Calculated properties

Task: estimate the r2SCAN result for Sn2Ge2Te5Se3 (P1) (remark: doubtful: it relaxed to a cell whose proportions differ from the given one's by over 8%).
Answer: bulk modulus 19 GPa